compound, system, functional, remark, "log10 of the net rate per site in s⁻¹ at 150 °C, for this reaction in the absence of competing ones", "log10 of the net rate per site in s⁻¹ at 250 °C, for this reaction in the absence of competing ones", "log10 of the net rate per site in s⁻¹ at 350 °C, for this reaction in the absence of competing ones", "log10 of the net rate per site in s⁻¹ at 450 °C, for this reaction in the absence of competing ones"
methylated amorphous SiO2 with 2.8 Si-CH3/nm² and 1.4 OH/nm² (model of SiOCH), "reaction O-H* + AlCl3 → O-AlCl2* + HCl, 1.45 nm² cell, gas at 10 Pa", transition-state theory on ωB97M-V//r²SCAN+rVV10, r2SCAN+rVV10 missed its lab check on sticking probabilities; a lower path may exist; one patch of a glass that a learned potential made; the slab may have a lower form, 3.4, 4.2, 4.1, 3.8